Computed values

SnBiSbTe4, sheet | HSE06 | IP 5.19 eV
rhombohedral InSnBr3 [R3c, rhombohedral], (11-20) surface, film thickness 8.0 Å | HSE06 | IP 6.09 eV